DFT results

Crystal & Symmetry & Case & Method & Remark & Reorganisation energy λ for q = +2, starting at the q = +1 equilibrium geometry [eV] & Huang–Rhys factor S for relaxation in charge state +2 from the geometry of charge state +1 & Effective harmonic phonon energy of the q = +2 potential energy curve in the +2/+1 configuration coordinate diagram [meV] & Reorganisation energy λ for q = +1, starting at the q = +2 equilibrium geometry [eV] & Huang–Rhys factor S for relaxation in charge state +1 from the geometry of charge state +2 & Effective harmonic phonon energy of the q = +1 potential energy curve in the +2/+1 configuration coordinate diagram [meV] \\
\hline
hexagonal La2O3 & P-3m1 & vanadium (V, which isn't a vacancy) on La's site, net spin 0 μB at charge +2 and 1 μB at charge +1 & DD-r²SCAN & such values missed their lab check & 1.43 & 38 & 34 & 1.46 & 39 & 33 \\